First-principles data

At the PET-MAD-S 1.6 (machine-learned potential) level, WTa₃ intermetallic [Cmmm] shows a V/N of 17 Å^3/atom. According to PBEsol, Ba₂CuFO₂ [R3̄m] (remark: doubtful) has a hole effective mass (harmonic mean over directions) of 5.097 m_0. According to SevenNet-0 (machine-learned potential), zirconium tungsten aluminum carbide (Zr₃W₂AlC₂) [P3m1] has a ΔE_f of -0.3 eV per atom. As measured, unstrained SnO (tP4, P4/nmm) has a density of 6.45 g/cm³. At the r2SCAN+rVV10 level, SnO [Pmn21] (+2% biaxial strain in the (001) plane) shows a lattice parameter a of 3.369 Å, a cell parameter along the b axis of 5.872 Å, a ρ of 5.824 g/cm^3, an average nearest-neighbor distance ⟨d_NN⟩ of 2.118 Å, a shortest bond length from O to its first coordination sphere of 2.118 Å and a largest O–ligand distance in the first coordination shell of 2.139 Å. At the PET-MAD-S 1.6 (machine-learned potential) level, VGe₂ (vanadium digermanide) [I4/mmm] (remark: without LO-TO splitting) shows a highest optical phonon frequency at Γ of 246 cm⁻¹. At the rVV10 level, H4SnP2F2 [C2/m] shows an effective mass of electrons of 0.25 m_0. At the LDA level, Sc4AsS4 [I4/m] shows a near-Fermi-level density of states (DOS, window half-width ≈ 0.2 eV) of 0.294 states/eV per atom. According to MACE-MPA-0 (machine-learned potential), niobium palladium germanide (NbPdGe) [P6̄2m] has a G_VRH of 65.16 GPa, a polycrystalline Young's modulus (Hill) of 174.6 GPa, an elastic stiffness constant C11 of 254.2 GPa, an elastic stiffness constant C12 of 137.7 GPa, an elastic stiffness constant C13 of 159.1 GPa and an elastic stiffness constant C33 of 215.4 GPa.